formula, functional, remark, "adatom adsorption energy E_ads (gas-phase atom as zero, negative if bound) [eV]"
single Mo adatom on Ru(0001) with 0.25 ML Mn substituted into the top layer, r²SCAN+rVV10, this method missed its lab check on metal adatoms; the added element's arrangement is assumed, -5.172
a single W adatom on Mo(100), RPBE, the same calculation in r2SCAN+rVV10 missed its lab check on metal adatoms, -7.008
single Mo adatom on Cu(111) with 0.25 ML Mg substituted into the top layer, r²SCAN+rVV10, this method missed its lab check on metal adatoms; the added element's arrangement is assumed, -2.728
Ir monomer on Ag(111), DFT (PBEsol), the same calculation in r2SCAN+rVV10 missed its lab check on metal adatoms, -3.865
"a single Zn adatom on Si(111), with one H on each top Si atom", HSE06+D3(BJ)//r²SCAN+rVV10, the same calculation in r2SCAN+rVV10 missed its lab check on metal adatoms, -0.253
a single Mo adatom on W(211), DFT (PBEsol), the same calculation in r2SCAN+rVV10 missed its lab check on metal adatoms, -6.675
one Mg atom adsorbed on the Ta-terminated side of a clean θ-TaN(0001) slab, RPBE, the same calculation in r2SCAN+rVV10 missed its lab check on metal adatoms, -1.935
"single Ir adatom on Ir(110)-(1×2), with missing rows", RPBE, the same calculation in r2SCAN+rVV10 missed its lab check on metal adatoms, -5.829